Formula, Space group, Method, Volume [Å³/atom]
ZnHgBeS3, "Imm2, #44", PET-OMAD-S (machine-learned potential), 19.1
Ga5FeHf, "P4/mmm, #123", DFT (r2SCAN), 15.7